First-principles data

compound  system  theory  remark  ¹⁷O quadrupole coupling C_Q (eQV_zz/h) [MHz]
amorphous oxide of Ga and Zn in the atomic ratio 1:5  O atom (bonded to 4 Zn; 2.62 Å from the defect) at interstitial H (charge -1; as H on metal; nearest metals Zn at 1.6 Å, Zn at 1.7 Å, Zn at 3.1 Å, Zn at 3.5 Å and Ga at 3.5 Å)  HSE06 on r²SCAN geometries  such values missed their lab check; a learned potential made the glass; usually not the lowest form at this charge; includes a lasting rearrangement of the glass  2.59
amorphous oxide of In and Ga in the atomic ratio 1:5  O atom (bonded to 2 In and 1 Ga at 1.79 to 2.17 Å), quenched structure 8, no defects  LAK on r²SCAN geometries  such values missed their lab check; a learned potential made the glass  5.02